First-principles data

Formula; Symmetry; System; Theory; Remark; Result
intermetallic Ir2Pt; P-3m1; nickel-on-platinum substitution, 1-in-9 replacement; vdW-DF2; -; density of states N(E) averaged over approximately EF ± 0.4 eV 1.198 states/eV per atom
palladium copper oxide Pd3CuO6; Cmmm; neutral palladium monovacancy (4-fold site), simulation box of 30 atoms; DFT-r2SCAN; -; density of states N(E) averaged over approximately EF ± 0.4 eV 0.510 states/eV per atom
intermetallic Pt8ZrSn7; P-6m2; distant dopant pair; r2SCAN+SOC; -; density of states N(E) averaged over approximately EF ± 0.4 eV 0.408 states/eV per atom
Ca3Sc2HfAs6; C2/m; neutral Hf-on-As antisite (site 2 of 2), 36-atom cell; DFT-HSE06; -; density of states N(E) averaged over approximately EF ± 0.4 eV 0.176 states/eV per atom
strontium tantalum niobium oxide Sr2TaNbO6; P4/mmm; neutral tantalum monovacancy, simulation box of 40 atoms; DFT-HSE06; -; density of states N(E) averaged over approximately EF ± 0.4 eV 0.130 states/eV per atom
titanium iron cobalt antimonide Ti2FeCoSb2; R3m; -; r2SCAN+rVV10; doubtful; "density of states N(E) averaged over approximately EF ± 0.4 eV 0.435 states/eV per atom; spin polarization near EF -66.44 %; maximum atom-resolved spin moment 1.823 Bohr magnetons"
TiAu2; I4/mmm; Ge substituting for Ti, 1 in 9; DFT-PBEsol; -; "density of states N(E) averaged over approximately EF ± 0.4 eV 0.653 states/eV per atom; spin polarization near EF 13.13 %; M_tot per cell 1.693 Bohr magnetons; maximum atom-resolved spin moment 0.209 Bohr magnetons"
Ag8Ga; I4/mmm; -; r2SCAN-L; -; density of states N(E) averaged over approximately EF ± 0.4 eV 0.275 states/eV per atom